DFT results

crystal  symmetry  case  functional  remark  result
K2TaBr6  Fm-3m  +2.4% uniaxial strain along [110], other dimensions held  DFT-r2SCAN  -  density of states within about 0.2 eV of the Fermi level 1.002 states/eV per atom; energy relative to the unstrained cell 1.484 meV/atom; uniaxial stress, positive in tension 0.533 GPa
PtSSe  I212121  -  DFT-r2SCAN  -  density of states within about 0.2 eV of the Fermi level 0.654 states/eV per atom
ScAlSi2  P-3m1  fixed LaAlSi2 cell  r²SCAN-L  doubtful  density of states within about 0.2 eV of the Fermi level 0.332 states/eV per atom
Ta2NbSiC4  P3m1  -  rSCAN  -  density of states within about 0.2 eV of the Fermi level 0.453 states/eV per atom
Ir4Ni3Ag  P-4m2  fixed Co4Ni3Ag cell  r²SCAN-L  -  density of states within about 0.2 eV of the Fermi level 0.943 states/eV per atom
Co3Pt2Si5  P4/mmm  -  mBEEF  -  density of states within about 0.2 eV of the Fermi level 0.560 states/eV per atom
Sc3AsSeS  Imm2  -1% biaxial strain in the (001) plane  HSE12s  -  density of states within about 0.2 eV of the Fermi level 0.356 states/eV per atom
TiNi2Pt  P4/mmm  (001)-plane biaxial strain: +3%  DFT-HSE06  doubtful: the average over energy may be far from the value at the Fermi level itself, and can even change the other way  density of states within about 0.2 eV of the Fermi level 0.259 states/eV per atom
Mg4RhCd2Ag  R-3m  -  DFT-PBEsol  -  density of states within about 0.2 eV of the Fermi level 0.342 states/eV per atom
AsTe  Fm-3m  -  HISS+SOC  -  density of states within about 0.2 eV of the Fermi level 0.445 states/eV per atom; mean Fermi velocity 16.46 10⁵ m/s
NbRh4Al5  P4/mmm  -  DFT-HSE06  -  density of states within about 0.2 eV of the Fermi level 0.213 states/eV per atom
Rh2Co3  Fmmm  at 5 GPa  DFT-PBEsol  -  density of states within about 0.2 eV of the Fermi level 1.604 states/eV per atom; spin polarisation near the Fermi level -50.09 %; largest spin moment on one atom 1.776 μB